DFT results

Compound	Space group	Method	Result
LaNi3Cu2	Cmmm, No. 65	r2SCAN	incompressibility 131 GPa
TiRh	P4/mmm	r2SCAN	real part of the dielectric function at 633 nm -0.77; imaginary part of the dielectric function at 633 nm 21
K2Ag2TeSe4	C2/m, No. 12	r2SCAN+rVV10	mean Bader atomic volume of potassium 21.2 Å³; mean Bader atomic volume of silver 19.9 Å³; mean Bader atomic volume of tellurium 22.7 Å³; mean Bader atomic volume of selenium 32.9 Å³
V12Fe3Ni	Pmmm	r2SCAN	saturation magnetic polarisation Js 0.032 T; spin polarization P at the Fermi energy -12 %